Simulation summary

r2SCAN+rVV10 gives Ag/Ta(110) (single adatom, 1.5% biaxial compression) (remark: this method missed its lab check on metal adatoms) an adatom adsorption energy, E_ads = E(slab+atom) − E(slab) − E(atom) of -3.488 eV. DFT (PBEsol) gives Al/Cu(100) (single adatom, 1.5% biaxial compression) (remark: the same calculation in r2SCAN+rVV10 missed its lab check on metal adatoms) an adatom adsorption energy, E_ads = E(slab+atom) − E(slab) − E(atom) of -3.805 eV. rev-vdW-DF2 gives a single indium atom on the ruthenium (0001) surface covered by a full monolayer of hydrogen at fcc hollow sites (remark: the same calculation in r2SCAN+rVV10 missed its lab check on metal adatoms) an adatom adsorption energy, E_ads = E(slab+atom) − E(slab) − E(atom) of -2.461 eV. DFT (PBEsol) predicts that a single W adatom on Mo(110) with Cu in a quarter of its top layer (remark: the same calculation in r2SCAN+rVV10 missed its lab check on metal adatoms; the added element's arrangement is assumed) has an adatom adsorption energy, E_ads = E(slab+atom) − E(slab) − E(atom) of -7.229 eV. rev-vdW-DF2 predicts that a single Ge adatom on bare RuAl(110) (remark: not checked against measurements) has an adatom adsorption energy, E_ads = E(slab+atom) − E(slab) − E(atom) of -5.038 eV. RPBE gives C/Nb(100) (single adatom) (remark: not checked against measurements) an adatom adsorption energy, E_ads = E(slab+atom) − E(slab) − E(atom) of -9.005 eV. rev-vdW-DF2 gives an isolated Re adatom on fully H-terminated diamond(111), one H per top C atom (remark: the same calculation in r2SCAN+rVV10 missed its lab check on metal adatoms; the adatom is metastable, as it's lower once it enters or rearranges the surface; it has partly or wholly broken a bond of the surface) an adatom adsorption energy, E_ads = E(slab+atom) − E(slab) − E(atom) of -0.586 eV. RPBE gives a single Bi adatom on bare TaC(100) (remark: the same calculation in r2SCAN+rVV10 missed its lab check on metal adatoms) an adatom adsorption energy, E_ads = E(slab+atom) − E(slab) − E(atom) of -2.206 eV. RPBE gives a single Ag adatom on Rh(111) under 1.5% of biaxial compression (remark: the same calculation in r2SCAN+rVV10 missed its lab check on metal adatoms) an adatom adsorption energy, E_ads = E(slab+atom) − E(slab) − E(atom) of -1.959 eV. DFT (PBEsol) predicts that Ni/Pt(111) (single adatom, 3% biaxial compression) (remark: the same calculation in r2SCAN+rVV10 missed its lab check on metal adatoms) has an adatom adsorption energy, E_ads = E(slab+atom) − E(slab) − E(atom) of -4.285 eV. rev-vdW-DF2 gives a single Fe adatom on uncoated AlN(10-10) (remark: the same calculation in r2SCAN+rVV10 missed its lab check on metal adatoms) an adatom adsorption energy, E_ads = E(slab+atom) − E(slab) − E(atom) of -2.538 eV. r2SCAN+rVV10 predicts that H/Os(0001) (single adatom) (remark: not checked against measurements) has an adatom adsorption energy, E_ads = E(slab+atom) − E(slab) − E(atom) of -2.956 eV. r2SCAN+rVV10 predicts that a single Fe adatom on Ni(100) (remark: this method missed its lab check on metal adatoms) has an adatom adsorption energy, E_ads = E(slab+atom) − E(slab) − E(atom) of -4.544 eV. RPBE predicts that a single Al adatom on Al(111) with Mo in a quarter of its top layer (remark: the same calculation in r2SCAN+rVV10 missed its lab check on metal adatoms; the added element's arrangement is assumed) has an adatom adsorption energy, E_ads = E(slab+atom) − E(slab) − E(atom) of -2.502 eV. r2SCAN+rVV10 gives a single Pt adatom on monolayer 1T-PtSe2 (remark: this method missed its lab check on metal adatoms) an adatom adsorption energy, E_ads = E(slab+atom) − E(slab) − E(atom) of -3.126 eV. rev-vdW-DF2 gives an isolated Zr atom adsorbed on the basal plane of single-layer 1T-SnS2 (remark: the same calculation in r2SCAN+rVV10 missed its lab check on metal adatoms) an adatom adsorption energy, E_ads = E(slab+atom) − E(slab) − E(atom) of -7.098 eV. RPBE predicts that a single Fe adatom on uncoated TiC(100) (remark: the same calculation in r2SCAN+rVV10 missed its lab check on metal adatoms) has an adatom adsorption energy, E_ads = E(slab+atom) − E(slab) − E(atom) of -2.596 eV. HSE06+D3(BJ)//r2SCAN+rVV10 predicts that a single Pd adatom on Ge(100)-(2×1), with one H on each dimer atom (remark: the same calculation in r2SCAN+rVV10 missed its lab check on metal adatoms; the adatom is metastable, as it's lower once it enters or rearranges the surface) has an adatom adsorption energy, E_ads = E(slab+atom) − E(slab) − E(atom) of -2.985 eV. r2SCAN+rVV10 gives a single Zr atom adsorbed on the bare Ta-terminated θ-TaN(0001) surface (remark: this method missed its lab check on metal adatoms; the program warned about an electronic state; the slab's magnetism may be an artefact) an adatom adsorption energy, E_ads = E(slab+atom) − E(slab) − E(atom) of -6.283 eV. RPBE predicts that Ti/Ag(110) (single adatom) (remark: the same calculation in r2SCAN+rVV10 missed its lab check on metal adatoms; the adatom is metastable, as it's lower once it enters or rearranges the surface) has an adatom adsorption energy, E_ads = E(slab+atom) − E(slab) − E(atom) of -2.831 eV. DFT (PBEsol) predicts that a single Cr adatom on uncoated GaN(10-10) (remark: the same calculation in r2SCAN+rVV10 missed its lab check on metal adatoms; the adatom is metastable, as it's lower once it enters or rearranges the surface) has an adatom adsorption energy, E_ads = E(slab+atom) − E(slab) − E(atom) of -2.296 eV. DFT (PBEsol) predicts that B/Hf(0001) (single adatom) (remark: not checked against measurements) has an adatom adsorption energy, E_ads = E(slab+atom) − E(slab) − E(atom) of -6.078 eV. DFT (PBEsol) predicts that Cu/Zn(0001) (single adatom) (remark: the same calculation in r2SCAN+rVV10 missed its lab check on metal adatoms) has an adatom adsorption energy, E_ads = E(slab+atom) − E(slab) − E(atom) of -2.300 eV. RPBE predicts that a single Rh adatom on W(100) (remark: the same calculation in r2SCAN+rVV10 missed its lab check on metal adatoms) has an adatom adsorption energy, E_ads = E(slab+atom) − E(slab) − E(atom) of -5.879 eV. rev-vdW-DF2 gives an isolated Re adatom on siloxane-terminated α-quartz SiO2(0001) (remark: the same calculation in r2SCAN+rVV10 missed its lab check on metal adatoms; the adatom is metastable, as it's lower once it enters or rearranges the surface) an adatom adsorption energy, E_ads = E(slab+atom) − E(slab) − E(atom) of -0.144 eV. r2SCAN+rVV10 gives an isolated In adatom on F-covered Si(111) (F bound 1:1 to the top-layer Si atoms) (remark: this method missed its lab check on metal adatoms; may depend on the cell and k-mesh; an idealized termination) an adatom adsorption energy, E_ads = E(slab+atom) − E(slab) − E(atom) of -1.673 eV. r2SCAN+rVV10 predicts that an isolated Zn adatom on clean wurtzite ZnO(10-10) (remark: this method missed its lab check on metal adatoms) has an adatom adsorption energy, E_ads = E(slab+atom) − E(slab) − E(atom) of -1.090 eV. RPBE gives Zr/Ir(111) (single adatom) (remark: the same calculation in r2SCAN+rVV10 missed its lab check on metal adatoms) an adatom adsorption energy, E_ads = E(slab+atom) − E(slab) − E(atom) of -7.131 eV. r2SCAN+rVV10 predicts that Pt (isolated adatom) on HfO2 (monoclinic, bare (-111) face) (remark: this method missed its lab check on metal adatoms; the adatom is metastable, as it's lower once it enters or rearranges the surface) has an adatom adsorption energy, E_ads = E(slab+atom) − E(slab) − E(atom) of -3.188 eV. r2SCAN+rVV10 predicts that Mn adatom on monolayer MoS2, biaxial tensile strain ε = 1.5%, single-adatom limit (remark: this method missed its lab check on metal adatoms; may depend on the cell and k-mesh; functionals disagree on its spin) has an adatom adsorption energy, E_ads = E(slab+atom) − E(slab) − E(atom) of -1.233 eV. r2SCAN+rVV10 gives a single Co adatom on uncoated ZrN(100) (remark: this method missed its lab check on metal adatoms; the program warned about an electronic state) an adatom adsorption energy, E_ads = E(slab+atom) − E(slab) − E(atom) of -2.930 eV. r2SCAN+rVV10 gives a single Ni adatom on monolayer MoSe2 (remark: this method missed its lab check on metal adatoms) an adatom adsorption energy, E_ads = E(slab+atom) − E(slab) − E(atom) of -2.840 eV.